Compound  Method  Smallest bond length between C of the adsorbate and Ir of the surface [Å]  Largest C-C bond length inside the adsorbate [Å]
cyclo-CCCH2CHCCHCH2CH adsorption structure on Ir(111)  rev-vdW-DF2  2.02  1.53